DFT results

* trigonal Cu$_{2}$Pt$_{7}$ [P$\bar{3}$1m], neutral Cu vacancy ($\mathrm{V_{Cu}}$), 27-site supercell, μ_Pt at the Pt-rich limit: r²SCAN energy of formation 0.76 eV
* trigonal Al$_{3}$CuZr$_{3}$Si$_{2}$ [P31m], Zn replacing Al ($\mathrm{Zn_{Al}}$), 1 in every 9 substituted: optB88-vdW mean density of states in a window of roughly ±0.4 eV centred on E$_{F}$ 0.446 states/eV per atom
* tetragonal Ru$_{2}$LaP$_{2}$(101) [I4/mmm], 7.5 Å slab: vdW-DF-cx E$_{vac}$ − E$_{F}$ 4.51 eV
* LaSm3N4 [Pm-3m]: r²SCAN max. atomic spin moment m$_{s}$ 4.950 μ_B
* monoclinic ZrKO$_{3}$ [C2/m]: GGA-PBEsol (remark: doubtful: two programs disagree under PBEsol) formation energy -2.57 eV atom⁻¹
* monoclinic Zn$_{12}$Lu [C2/m], Ga replacing Zn ($\mathrm{Ga_{Zn}}$) (10-fold site), 1 in every 24 substituted: GGA-PBEsol mean density of states in a window of roughly ±0.4 eV centred on E$_{F}$ 0.210 states/eV per atom
* tetragonal AlCo$_{2}$Si(110) [P4/mmm], 15.2 Å slab: SCAN+rVV10 (remark: doubtful: it includes the strain energy of another functional's geometry) surface energy 2.42 J m-2
* hexagonal In$_{3}$AuSr$_{3}$Ge$_{2}$(10$\bar{1}$0) [P$\bar{6}$2m], 19.6 Å slab: r2SCAN+SOC (remark: doubtful: it includes the strain energy of another functional's geometry) surface energy 0.77 J m-2
* orthorhombic Pt$_{4}$ScMgSi$_{2}$ [Amm2], neutral Si vacancy ($\mathrm{V_{Si}}$) (9-fold site), 24-site supercell: GGA-PBEsol mean density of states in a window of roughly ±0.4 eV centred on E$_{F}$ 0.355 states/eV per atom
* monoclinic Al$_{2}$CaO$_{4}$ [P2$_{1}$/m], Sc replacing Ca ($\mathrm{Sc_{Ca}}$), 1 in every 4 substituted: LDA (remark: doubtful: it includes the strain energy of another functional's geometry) substitutional energy 1.61 eV
* MgO, Re replacing Mg ($\mathrm{Re_{Mg}}$), 1 in every 27 substituted: r²SCAN M$_{tot}$ per cell 1 μ_B
* rhombohedral Ni$_{2}$PtGe$_{4}$ [R$\bar{3}$m]: r2SCAN-L mean density of states in a window of roughly ±0.2 eV centred on E$_{F}$ 0.338 states/eV per atom
* orthorhombic LiO$_{2}$(001) [Pbca], 11.0 Å slab: GGA-PBEsol electron affinity 4.45 eV
* tetragonal Zn$_{2}$Rh$_{2}$Mg [P4/mbm]: PET-OMat-S (machine-learned potential) atomic volume 15.1 A^3/atom
* monoclinic Al$_{8}$HfSc$_{3}$ [Cm], neutral Al vacancy ($\mathrm{V_{Al}}$) (site 4 of 4), 36-atom simulation cell, with respect to the elemental phases: r²SCAN energy of formation 2.21 eV
* trigonal Pt$_{3}$Zr$_{2}$Se$_{10}$ [P$\bar{3}$m1], neutral Pt vacancy ($\mathrm{V_{Pt}}$) (site 2 of 2), 45-atom simulation cell, with respect to the elemental phases: PET-MAD-S 1.6 (machine-learned potential) (remark: doubtful: it includes the strain energy of another functional's geometry) energy of formation 3.77 eV
* monoclinic Fe$_{4}$Bi$_{2}$SO$_{8}$ [Pm], dopants on nearby sites: r2SCAN+rVV10 (remark: not the ground state; doubtful: the moment doesn't fit the electron count, so bands are partly filled on this k-mesh) M$_{tot}$ per cell 37.6 μ_B, max. atomic spin moment m$_{s}$ 4.015 μ_B
* orthorhombic VMoTa$_{2}$S$_{8}$ [Pmm2]: PBEsol+DMFT highest long-lived on-site d-electron moment in the paramagnetic (PM) phase 0.868 μ_B, max. d-shell μ$_{inst}$ 1.942 μ_B
* orthorhombic NiNbSi [Imma], neutral Ni vacancy ($\mathrm{V_{Ni}}$), 36-site supercell: r²SCAN avg. 1NN radial relaxation around the defect (+ outward, − inward) -0.056 Å, greatest distance moved by any host atom 0.071 Å
* tetragonal Cu$_{5}$AgPd$_{2}$ [I4/mmm], neutral antisite Ag on the Cu sublattice ($\mathrm{Ag_{Cu}}$) (next to 2 Ag, 6 Cu and 4 Pd), 32-atom simulation cell, with respect to the elemental phases: AM05 (remark: doubtful: it includes the strain energy of another functional's geometry) energy of formation 0.19 eV
* tetragonal Cu$_{4}$ScY$_{5}$ [P4/mmm]: HISS calculated E$_{gap}$ 0.00 eV
* Cr [Pm-3n], Pb substituting for Cr (14-fold site), 1 in 32: MS-PBEl mean density of states in a window of roughly ±0.4 eV centred on E$_{F}$ 0.778 states/eV per atom
* Ba2TlNbO6 [R-3], neutral O vacancy, 30-atom cell, from the pure elements: MACE-MPA-0 (machine-learned potential) energy of formation 2.42 eV
* Zr3Au3Cu2 [P-62m], Sc substituting for Zr, 1 in 9: r²SCAN substitutional energy -0.52 eV